DFT results

intermetallic ZrFe₄Pd (#216) | r²SCAN (remark: without LO-TO splitting) | highest phonon wavenumber at q = 0 (without LO–TO splitting): 357 cm^-1